First-principles data

Q: What does CCSD(T)//ωB97X-D3(BJ) give for the gas-phase dissociative ionization e⁻ + C2H5F → CH2FCH2 + H⁺ + 2 e⁻ (parent molecule: fluoroethane)?
A: The Eth (thermochemical, 0 K) is 17.96 eV.

Q: What does r2SCAN ΔSCF on r2SCAN+rVV10 geometries give for a surface Ti atom (bonded to 8 Si, and to C of the adsorbate; level with the adsorbate-free surface's top heavy atom) beside reacted GaEt3 (split into C4H10Ga (on Si and Ti) and C2H5 (on Si and Ti)) on bare C54-TiSi2(001) (coverage 0.64 per nm²) (remark: its lab check passed, but had no case like this; the thin slab distorts; the surface is metastable, as it has a lower form; other products may be lower)?
A: The Ti 2p3/2 core-level shift with respect to the substrate line is 0.39 eV, the Ti 2p3/2 core-level shift excluding final-state screening, relative to the same line of the substrate is 0.72 eV and the final-state term of ΔEB(Ti 2p3/2) relative to the substrate peak is -0.33 eV.

Q: What does r2SCAN+rVV10 give for one palladium atom on an unsupported 1T-phase TiS2 monolayer with one sulfur vacancy on the upper side (deposited from above, final relaxed position) (remark: this method missed its lab check)?
A: The Δz from the sheet mid-plane (positive upward) is 1.53 angstrom.

Q: What does a collision-limit estimate on ωB97M-V//PBE0-D3(BJ) with Lindemann falloff give for the gas-phase reaction Al(CH3CH(CH2)CH3)2(Me-amd) → Al(CH3CH(CH2)CH3)(Me-amd)(CH2) + CH3CHCH3 (Me-amd: N,N'-dimethylacetamidinate) (remark: not checked against measurements)?
A: The upper-limit log10 k (k in s⁻¹) at 300 °C with 100 Pa of N2 as bath gas is -9.7.

Task: estimate the r2SCAN+rVV10 result for the reaction Cl(g) + H* → HCl(g) (abstraction by a radical) at a surface Si atom on H-terminated Si(110) (periodic surface cell, 1.25 nm²) (remark: this method missed its lab check on barriers; no saddle was found).
Answer: barrier height with respect to the start of the path 0.00 eV and overall energy barrier including desorption (largest rise from any state to a later one) 0.22 eV

Q: What does LAK on r2SCAN geometries give for a Zn atom (bonded to 4 O; 2.66 Å from the defect) at interstitial H (charge +1; as a hydroxyl; nearest metals Zn at 2.4 Å, Zn at 2.5 Å, Zn at 2.5 Å, Zn at 2.6 Å and Zn at 2.7 Å) in amorphous In-Zn-O with In:Zn = 1:5 (remark: such values missed their lab check; a learned potential made the glass; includes a lasting rearrangement of the glass)?
A: The ⁶⁷Zn C_Q is 28.5 MHz.

Q: What does DFT-r2SCAN give for wurtzite ZnO with Be on 25% of the cation sites ((0001) film at -3% biaxial strain, one quasi-random Zn36Be12O48 cell) (remark: the same calculation in HSE06 missed its lab check)?
A: The calculated energy gap (counting any defect levels) is 2.1 eV.

Q: What does rev-vdW-DF2 give for the reaction NH3* → NH2* + H* on Ru(0001) precovered with 1.3 chd per nm² (1.59 nm² cell, chd: 1,3-cyclohexadiene) (remark: not checked against measurements; the search may have missed a lower arrangement of the layer)?
A: The surface reaction energy ΔE, each adsorbate in its own cell is -0.22 eV.

Task: estimate the rev-vdW-DF2//r2SCAN+rVV10 result for the etch step *Al + *OH + HBr(g) → *Al-Br + H2O(g) (HBr turning OH into H2O) on hydroxylated α-Al2O3(1-102), with 4.1 terminal OH and 4.1 bridging OH per nm² (1.22 nm^2 surface supercell) (remark: not checked against measurements; a better way to the gas may need less).
Answer: desorption energy (E_des) of the gas-phase product 1.40 eV

Task: estimate the DFT-PBEsol result for a single molybdenum adatom on Cu(100) whose surface layer is a quarter Si (remark: the same calculation in r2SCAN+rVV10 missed its lab check on metal adatoms; the adatom is metastable, as it's lower once it enters or rearranges the surface; functionals disagree on its spin; the added element's arrangement is assumed).
Answer: ΔE_ads from the free atom (negative = exothermic) -3.426 eV

Q: What does r2SCAN+rVV10 give for Cu(111) under a methylated silica monolayer that faces it with 4 methyl groups per Si8O12 cell (model of a low-dielectric-constant material) (remark: not checked against measurements; an idealized interface)?
A: The work of adhesion is 0.193 J m-2.

Task: estimate the HSE06 on r2SCAN+rVV10 geometries result for wurtzite-structure Ga0.75Sc0.25N with 6.25% anion-site occupancy by oxygen and 2.08% charge-compensating metal-site vacancies (zero stress, single Ga35Sc12N45O3 SQS, lowest-energy unconstrained switching path found, 48 f.u. reversed) (remark: not checked against measurements).
Answer: switching barrier Eb 85.8 meV per formula unit